Simulation summary

4H-SiC, La substitutional on C, polytype 4H, h site of the C sublattice, charge q = +3, relaxed geometry with off-site La
functional: DFT (r2SCAN)
lanthanum–silicon separation (3rd closest Si atom neighbouring La or its initial position): 2.74 angstrom
k_stretch(La–Si) for the 3rd closest Si to La among those adjacent to it or to its initial site: 8.1 eV/Å²
La–Si distance (4th nearest Si among the neighbors of La and of its original site): 2.82 angstrom
stretching constant k(La–Si) for the 4th nearest Si among atoms neighboring La or its starting site: 6.8 eV/Å²